Calculated properties

With r2SCAN meta-GGA, we obtain for Li3NdTb2Se6 (space group C2/m) (remark: 4f levels left out) an E above hull of 2 meV per atom and a theoretical density of 5.54 g/cm³.

Calculations on Ag2WS4 (space group I-42m) with r²SCAN+SOC yield a spin splitting ΔEVB of 1 meV, a valence-band linear Rashba/Dresselhaus spin-splitting coefficient of 0.08 eV Å and a spin-splitting energy ΔE (CB) of 0.00 meV.